We ran DFT-r2SCAN on monoclinic Ge8Si5C3 [Cm, No. 8] and found that its lattice parameter a is 6.359 Å, its lattice parameter b is 3.671 Å and its unit-cell edge length c is 24.32 Å. When cubic V6GeSb [Pm-3, No. 200] is calculated with DFT-HSE06, the density of states within about 0.4 eV of the Fermi energy is 0.660 states/eV per atom.